Simulation summary

At the r²SCAN level, LaCoPoO6 [P312] (+3% (0001) biaxial strain) shows a static k value of 17.

At the SG4 level, Nb4ZnGeC2 [P-6m2] shows an E_form of -0.5 eV/atom.

At the rigid-ion Morse (force field) level, NiCoO2 [R-3m] shows a lowest optical phonon frequency at Γ (imaginary shown as negative) of -157.9 cm-1.

At the AM05 level, D022 VNi3 [I4/mmm] (remark: without LO-TO splitting) shows a highest optical phonon frequency at Γ of 304 cm-1.